Simulation summary

magnesium orthogermanate (Mg2GeO4) (No. 227) by PET-OMAD-S (machine-learned potential) -> average lattice thermal conductivity at 300 K 34.28 W/m·K, isotopically pure lattice thermal conductivity κ_pure at 300 K, averaged over x, y and z 35.91 W/m·K